nickel disilicide in Fm3̄m, random distribution of Pt on the Ni sublattice, 12.1 defects per 100 lattice sites, i.e. 36% of the Ni sublattice, static lattice, directionally averaged by PBEsol + Kubo-Greenwood -> residual resistivity 37.4 μΩ cm, residual resistivity per defect concentration 3.1 μΩ cm per % of sites